Calculated properties

MS2 gives ordered Mg2Si0.5Ge0.5 [No. 123] (1 + 1 superlattice) a volume of 21 Å³/atom.
PET-OMAD-S (machine-learned potential) predicts that NbWAlC [No. 186] has a bulk modulus of 177 GPa.
SCAN predicts that HfZr2MoC2N2 [No. 6] (2 + 2 superlattice) (remark: doubtful: it includes the strain energy of another functional's geometry) has a formation energy of -0.8 eV/atom.
HSE06@PBE predicts that a 2D form of ordered In0.5Ga0.5Te (two layers, turned 180°, Te over Te) has a computed smallest direct gap of 1.718 eV.